Y2ZnSi2 (space group Immm) by vdW-DF3-opt1 => density of states within about 0.2 eV of the Fermi level 0.715 states/eV per atom
VCr7 (space group I4/mmm) by r²SCAN => density of states within about 0.2 eV of the Fermi level 0.537 states/eV per atom
hexagonal close-packed nickel by BEEF-vdW => density of states within about 0.2 eV of the Fermi level 2.115 states/eV per atom, spin polarisation near the Fermi level -84.51 %, largest spin moment on one atom 0.624 μB; vs observed: Ni (fcc, Fm-3m): ordered moment = 0.6 μB (for Ni, 0 K, neutron diffraction)
CuAg$_4$In$_3$ (space group P$\bar{6}$m2), on the lattice of AuAg4In3 by r2SCAN+SOC (remark: doubtful) => density of states within about 0.2 eV of the Fermi level 0.370 states/eV per atom